First-principles data

Ta2W [I4/mmm]
functional: r2SCAN meta-GGA
density: 17.53 g/cm3
ΔE vs. competing phases: -1 meV per atom
cohesion energy: 8.04 eV per atom
Fermi-level density of states: 0.89 per eV per atom

Zr5Bi [Cmmm], (001) face
functional: r2SCAN meta-GGA
specific surface energy: 1.4 J/m²